Calculated properties

Calculations on K2AuAsS4 [P2_1/m] with hybrid DFT (HSE06) yield a computed widest gap near the Fermi level of 1.927 eV and a computed gap between filled and empty levels of 1.927 eV.
Calculations on Sn substituting for Ga in AgGa2AsSe2 [I-4m2] (1 in 10) with DFT (LDA) (remark: doubtful: the moment doesn't fit the electron count, so bands are partly filled on this k-mesh) yield a computed widest gap near the Fermi level of 0.220 eV and a computed gap between filled and empty levels of 0.000 eV.